| formula | case | functional | remark | average ICOHP of the H-C bonds for added H coordinated to 1 C [eV] | ICOBI-derived mean bond order of H–C bonds formed by added H having 1 C in the first coordination shell |
|---|---|---|---|---|---|
| diamond(111), with one H on each top C atom, after adsorbing 4.6 H per nm² | periodic surface cell, 0.88 nm² in area | r2SCAN+rVV10 | a rebuilt layer, which a real surface needn't reach; from a provisional projection | -9.84 | 0.90 |